DFT results

We ran PBEsol on Ba2GeTe4 (P2_1/m) and found that its formation energy is -1.02 eV/atom. We ran rMS-RPBEl on Li2InGaSe4 (I-42m) and found that its formation energy is -0.86 eV/atom. We ran r2SCAN on AgLaSrSe3 (Cmcm) and found that its formation energy is -1.81 eV/atom. We ran r2SCAN on ZnAl2Se2S2 (P2) and found that its formation energy is -1.09 eV/atom.